[LAK on r2SCAN geometries] amorphous InGaZnO4, O atom (neighbours Ga at 1.88 Å (which has 4 O), Zn at 1.94 Å (4 O), In at 2.09 Å (4 O), Zn at 2.44 Å (5 O); 3.27 Å from the defect) at interstitial H (charge -1; as H on metal; nearest metals In at 1.8 Å, In at 2.0 Å, Ga at 2.7 Å, Zn at 2.7 Å and Zn at 3.0 Å) (remark: such values missed their lab check; a learned potential made the glass; usually not the lowest form at this charge; includes a lasting rearrangement of the glass): C_Q(¹⁷O) = 4.56 MHz, electric field gradient asymmetry parameter = 0.12